Computed values

compound	space group	system	method	remark	result
GaN	-	Si-Mn pair (Si_Ga–Mn_Ga), charge 0, spin 5/2, about Cs symmetry, nucleus: Ga with 4 N at 1.91 to 1.97 Å, 3.19 Å from the atom with the most spin, mean of 2 alike	HSE06	-	⁶⁹Ga quadrupole coupling constant -11.2 MHz; asymmetry of the EFG tensor 0.21; net unpaired spin inside the atomic Voronoi polyhedron 0.007 electrons; l = 0 projected spin population in the atom's PAW sphere 0.002 electrons; net p-electron spin within the atom's projector augmented-wave sphere 0.003 electrons; integrated d spin density inside the atomic PAW sphere 0.002 electrons
hexagonal BN	-	H-N pair (H_i–N_B), at the measured lattice, charge 0, spin 1/2, about Cs symmetry, nucleus: B with 3 N at 1.43 to 1.44 Å, 2.44 Å from the atom with the most spin, mean of 2 alike	HSE06	in a test radical the isotropic part was over 25% off the all-electron value	¹¹B isotropic HFCC 12.3 MHz; dipolar hyperfine coupling T of ¹¹B (A∥ = a_iso + 2T) 2.72 MHz
one S atom on free-standing monolayer 1H-WSe2 with two Se vacancies, one in each face and as close as they can be	-	-	RPBE-D3(0) on r2SCAN+rVV10 geometries	r2SCAN+rVV10 missed the one such barrier measured; bonds of the sheet break open; partly strain, at r2SCAN+rVV10's lattice constant	TS energy for crossing the sheet (free-atom reference) -3.30 eV; relative energy of the penetration transition state, pristine-sheet adatom reference -1.61 eV
bare ruthenium (0001) substrate	-	band of the antisymmetric W-C stretch of C bonded to O and W (one mode per cell) at the reacting site before the step W(CO)5* → W(CO)4* + CO* (earlier: W(CO)6 dissociates at its bond to CO), A_cell = 1.0 nm²	PBEsol	-	mean length of the bonds involved in the stretch 2.024 Å
a-InGaZnO (In:Ga:Zn = 3:1:1)	-	O atom (neighbours Ga at 1.88 Å (which has 4 O), In at 2.16 Å (5 O), In at 2.19 Å (3 O), In at 2.40 Å (6 O); 2.51 Å from the defect) at an O vacancy holding two H (charge 0; as two H on metals; the missing O was bonded to 2 In and 1 Ga; nearest metals In at 1.8 Å, Ga at 2.0 Å, In at 2.9 Å, Zn at 3.1 Å and In at 3.3 Å)	LAK on r2SCAN geometries	such values missed their lab check; a learned potential made the glass; includes a lasting rearrangement of the glass; the sign means little, as η is near 1	¹⁷O quadrupolar coupling constant C_Q 2.19 MHz; asymmetry ηQ of the quadrupole coupling tensor 0.77
the reaction SiH2I2* → SiH2I* + I* on Si-terminated CoSi2(111) precovered with 5.4 Co per nm²	-	1.12 nm² cell	RPBE//rev-vdW-DF2	not checked against measurements; an adsorbed state may be short-lived; it may split as it lands	ΔE_rxn (species adsorbed separately) -1.30 eV
PtAl2	Fm-3m	V on Pt's site, rich limits set by the pure elements or spontaneous vacancies, ignoring other compounds	PBEsol on r2SCAN geometries	not checked against measurements	V impurity formation energy in the Pt-rich limit, referenced to bulk V 4.62 eV; V impurity formation energy in the Al-rich limit, referenced to bulk V 2.02 eV
fluorinated monoclinic ZrO2(-111), with 18.0 F per nm²	-	reaction Zr(OiPr)2* + 2 F* → Zr vacancy + ZrF2(OiPr)2(g) at a top Zr atom (originally bonded to 6 F; already out on the surface, 6.4 Å from its lattice site), in a rebuilt form of the surface, 1.33 nm² cell	rev-vdW-DF2//r2SCAN+rVV10	not checked against measurements; includes a rearrangement of the surface; the last uptake includes an O atom's return to its site; the surface has many rebuilt forms, and lower ones may exist; the surface is metastable, as it has a lower form	desorption energy of the etching product 2.65 eV
Pt(CH2CHCH2)2 adsorbed on Si-terminated PtSi(011) (b < a < c) precovered with 5.7 I nm⁻²	-	lateral cell area: 1.58 nm²	rev-vdW-DF2	this method missed its lab check on clean surfaces; the surface itself rearranges; the layer rearranges into a higher form than its reference, and a lower one may exist; an adsorbed state may be short-lived	ΔE_ads (negative for stable adsorption) -0.72 eV; change in adsorption energy relative to the clean surface (positive = weaker binding) 3.16 eV
Si2N2O	Cmc21, #36	Bi substitutional on Si, lowest-energy structure taken separately for each charge	DD-r2SCAN	not checked against measurements	relaxation volume in charge state 0 13.3 Å^3
α-cristobalite SiO2(101) with 4.9 single silanols per nm²	-	band of the O-H stretch of hydrogen-bonded OH bonded to Si (one mode per cell) at the reacting site before the step O-HfCl3* + H2S → O-HfCl2(SH)* + HCl (earlier: HfCl4 binds at O-H and loses Cl as HCl), 1.6 nm² cell	rev-vdW-DF2	such values missed their lab check in r2SCAN+rVV10	band position (harmonic approximation) 3487 cm-1
a-InGaZnO (In:Ga:Zn = 1:1:2)	-	In atom (bonded to 5 O; 3.59 Å from the defect) at an O vacancy (charge +2; the missing O was bonded to 1 In and 2 Ga; nearest metals Ga at 1.8 Å, In at 2.4 Å, Ga at 2.7 Å, Ga at 3.2 Å and In at 3.6 Å)	r²SCAN	not checked against measurements; a learned potential made the glass; without the cell's charged background, about 0.2 eV higher per unit of positive charge; with the core hole its sign may differ	ΔEB(In 1s, initial state) with respect to the pristine-film In average -0.04 eV; defect-induced initial-state shift in the In 1s binding energy of the same atom -0.30 eV
orthorhombic GeSe	-	Pd interstitial, chemical potentials referenced to the elemental phases	rev-vdW-DF2 with HSE06 band edges	a lower state may be missing; not checked against measurements	formation energy (EF = Eg/2) 0.41 eV; equilibrium charge state for a mid-gap Fermi level 0.00 e
amorphous In2O3	-	O atom (bonded to 3 In; 3.61 Å from the defect) at interstitial H (charge -1; as a hydroxyl; nearest metals In at 2.6 Å, In at 2.7 Å, In at 2.8 Å, In at 3.5 Å and In at 3.6 Å)	r²SCAN	not checked against measurements; a learned potential made the glass; the structure isn't a minimum in HSE06; it may ionize in a larger cell; metals trap two of the electrons, and in HSE06 such forms are almost never as stable as charge +1; includes a lasting rearrangement of the glass; without the cell's charged background, about 0.2 eV higher per unit of positive charge; with the core hole its sign may differ	ΔEB(O 1s, initial state) with respect to the pristine-film O average -0.29 eV; defect-induced initial-state shift in the O 1s binding energy of the same atom 0.01 eV
substitutional carbon (C_O) with additional hydrogen near the a-SiO2/a-InGaZnO4 heterointerface	-	4.0 Å into the a-InGaZnO4 from interface 1	HISS	one site in one model; a metastable level in HSE06; the passivant doesn't stay bonded at the defect; includes a wider rearrangement of the stack; an unsure charge correction; its depth differs with its charge; the same calculation in HSE06 missed its lab check	(+6/+5) charge transition level above the VBM of amorphous InGaZnO4 1.18 eV
iodine transfer from cyclo[CH(SiI2)CHCHCHCH]* to the Si-terminated hexagonal-phase MoSi2(10-11) surface, giving cyclo[CH(SiI)CHCHCHCH]* + I*	-	-	harmonic transition-state theory on rev-vdW-DF2	this method missed its lab check on barriers; the surface itself rearranges; the saddle has no imaginary mode on a rigid slab; the barrier may be too low, as DFT didn't follow the whole path	log10 k_fwd (s⁻¹) at 200 °C 11.0; log10 k_fwd (s⁻¹) at 300 °C 11.2; log10 k_fwd (s⁻¹) at 400 °C 11.4; log10 of the reverse rate constant in s⁻¹ at 300 °C, per site at unit coverages 1.6